Calculated properties

* a Ga dangling bond (backed by three N) near the interface of SiO2 on the polar faces of GaN, 0.7 Å into the GaN from interface 1, the Ga face, (0001), of GaN against SiO2, total charge 0, reaction: among the atoms of Ga-H + NH3, a step that breaks Ga-H and N-H and forms Ga-N and H-H: HISS (remark: one path at one site in one model; not checked against measurements) E_rel of the initial state (ref. charge-neutral passivated site alone and free NH3) -1.52 eV, final-state energy relative to the isolated neutral passivated site and gas-phase NH3 -0.15 eV
* TaSi2 (tantalum disilicide) (P6222), freestanding 0.43 nm (10-11) film, 11 atomic planes thick, silicon outermost on each side, initially 0.67 Å from the silicon plane beneath, conduction along [11-2-3] at 300 K: PBEsol on rescaled r2SCAN geometries (remark: not checked against measurements; functionals differ widely on its moments) ballistic conductance normalised to width 2.41 G₀/nm, area-specific ballistic conductance G_bal/A 0.437 ×10¹⁵ S/m², area-normalized ballistic conductance relative to bulk 1.15, conductivity ratio σ/σ_bulk assuming equal, constant relaxation times 0.415, majority-spin ballistic conductance fraction G_maj/(G_maj + G_min) 49 %
* amorphous In-Zn-O with In:Zn = 5:1, H atom (of a hydroxyl; nearest O at 1.007 and 1.57 Å; its O has In at 2.26 Å (which has 6 O), In at 2.30 Å (5 O), In at 2.33 Å (6 O)) at interstitial H (charge +1; as a hydroxyl; nearest metals In at 2.6 Å, In at 2.7 Å, In at 2.8 Å, In at 2.9 Å and In at 3.0 Å): HSE06 on r2SCAN geometries (remark: such values missed their lab check, which had only other elements; a learned potential made the glass) ²H quadrupolar coupling constant (C_Q) 0.177 MHz, electric field gradient asymmetry parameter 0.03
* reaction Ti(N(CH3)2)3(NH3)(Cp)* → Ti(N(CH3)2)3(Cp)* + NH3* on N/Ti-terminated TiN(100): rev-vdW-DF2 (remark: this method puts whole depositions too far uphill) reaction energy for separately adsorbed reactants and products -0.16 eV